1. tantalum manganese silicide (TaMnSi) (P31m), Ge incorporated on the Si sublattice (next to 6 Mn and 3 Ta), 1-in-9 replacement: DFT-PBEsol density of states within about 0.4 eV of the Fermi level 0.702 states/eV per atom, spin polarisation near the Fermi level 13.40 %, net spin moment of the cell 5.151 μB, largest spin moment on one atom 0.715 μB
2. Sn2Ge5Si (P3m1): DFT-PBEsol density of states within about 0.4 eV of the Fermi level 0.128 states/eV per atom